When the reaction cyclo[C(CH3)N(CH3)SiN(CH3)]* → SiN(C(CH3)(NCH3))(CH3)* on Ni(111) is calculated with rev-vdW-DF2, the N-Si distance in the transition state (breaking bond) is 2.24 Å, the magnitude of the transition state's imaginary frequency (rigid slab) is 235 cm-1, the net Bader charge on the adsorbate in the transition state is -0.04 e and the zero-point correction to the forward barrier is -0.03 eV.